Lu3NS3 (space group P63/m) / HSE06 / calculated band gap 2.45 eV
Y2ScRhSe6 (space group P21/c) / r²SCAN / calculated band gap 0.69 eV
BiAs3 (space group R-3m) / r2SCAN+rVV10 / calculated band gap 0.00 eV
Na3AlH6 (space group Fm-3m) / HSE06 / calculated band gap 3.51 eV